First-principles data

greenockite (cadmium sulfide), S-site Si by HSE06 -> distance from the Si atom to its nearest neighbour, S (charge +4) 2.30 Å, displacement of the Si atom from the lattice site (charge +4) 2.00 Å, distance from the Si atom to its nearest neighbour, S (charge +2) 2.24 Å, displacement of the Si atom from the lattice site (charge +2) 1.92 Å, distance from the Si atom to its nearest neighbour, Cd (charge 0) 2.55 Å, displacement of the Si atom from the lattice site (charge 0) 0.06 Å
Si-for-Mo substitution in a freestanding 2H-phase MoS2 monolayer by HSE06 (remark: such sites, shapes and spins missed their lab check) -> distance from the Si atom to its nearest neighbour, S (charge +1) 2.33 Å, Bader charge of the Si atom (charge +1) 2.37 e, distance from the Si atom to its nearest neighbour, S (charge 0) 2.20 Å, Bader charge of the Si atom (charge 0) 2.44 e, net spin moment (charge -1) 1 μB, distance from the Si atom to its nearest neighbour, S (charge -1) 2.21 Å